Formula & Symmetry & Method & Volume [A^3/atom] \\
\hline
Ba2PbAs2O8 & #1 & SevenNet-0 (machine-learned potential) & 16.9 \\